Computed values

compound, system, method, (+/0) level relative to the valence band maximum [eV], (+/0) level's depth below the conduction band minimum [eV]
silicon, "Cl in an interstitial position, net spin 0 μB at charge +1 and 1 μB at charge 0", DD-r2SCAN, 1.02, 0.12